Calculated properties

1. hexagonal RhY₂Si₃ [P6₃/mmc, no. 194], (10-10) surface, Y-terminated, with 4 Si beneath: DFT (r2SCAN) vacuum work function 3.59 eV
2. hexagonal SnHgSr [P6₃mc, no. 186], (0001) surface, terminated by a half-occupied layer of Sr, with Hg beneath and, on the other side, terminated by a half-occupied layer of Sr, with Sn beneath: DFT (r2SCAN) average surface energy 0.75 J m-2, average tensile surface stress (τ11 + τ22)/2 0.6 N/m
3. AuBe12 [I4/mmm], (110) surface, ending in half a plane of Be over 2 Be and 2 Be: DFT (r2SCAN) Δz of surface Be (positive away from the slab center) -0.19 angstrom
4. orthorhombic Pt₃Ta₂S₈ [Pbam, no. 55], (010) surface, S-terminated, with Pt and S beneath: DFT (r2SCAN) mean in-plane tensile surface stress 0.1 N/m
5. rhombohedral SbI₃ [R-3, no. 148], Cr on the Sb site (CrSb): r²SCAN+rVV10 with HSE06 band edges acceptor level (0/-1) above Ev 1.44 eV, acceptor level (0/-1) below Ec 1.17 eV, double acceptor level (-1/-2) above Ev 2.36 eV, double acceptor level (-1/-2) below Ec 0.25 eV
6. orthorhombic AlPd₂Sr₂ [Fdd2, no. 43], (100) surface, Al-terminated, with Sr beneath: DFT (r2SCAN) vacuum work function 3.03 eV
7. bixbyite In2O3 [Ia-3], C on O's site next to Si on In's site: hybrid DFT (HSE06) (remark: C_O–Si_In(+5) has rearranged away from the named sites; C_O–Si_In(+5) may not be converged; the host may rearrange around C_O(+4)) complex binding energy ((C_{O}-Si_{In}) (q = +5) formed from C_{O} (q = +4) + Si_{In} (q = +1), positive means attraction) 0.73 eV
8. cubic Ti₃Zn₂O₈, vanadium on the Zn site: r²SCAN with HSE06 band edges (remark: further charges may be stable) unpaired-electron count n_unp at a net charge of +3 0.00, unpaired-electron count n_unp at a net charge of +2 1, unpaired-electron count n_unp at a net charge of +1 2
9. C, In migration by the interstitial mechanism, diamond-cubic, charge +1: DFT (r2SCAN) (remark: In r2SCAN a form with the displaced host atom further from the guest, or the host further rearranged, lies up to 0.6 eV below the lowest compact form; At the highest saddle the closed shell isn't the lowest electronic state; If the spin changes on the way, to 2 unpaired electrons, the barrier in r2SCAN could be as low as 4.68 eV; If the spin changes on the way, to 2 unpaired electrons, the barrier in HSE06 could be as low as 4.81 eV) ΔEm for three-dimensional migration 4.89 eV
10. full-Heusler GaNbNi₂, (110) surface, GaNbNi2-terminated, with GaNbNi2 beneath: DFT (r2SCAN) vacuum work function 4.38 eV
11. hexagonal AgIr₂Mg₃Y₃ [P-62m, no. 189], (10-10) surface, terminated by a half-occupied layer of YMgAg, with Mg beneath: DFT (r2SCAN) mean in-plane tensile surface stress 1.4 N/m
12. tetragonal GeV₄S₈ [I-4m2, no. 119], (110) surface, terminated by 2 S, with 2 S and 2 V beneath, from the bulk band edges: hybrid DFT (HSE06) ionisation energy 5.94 eV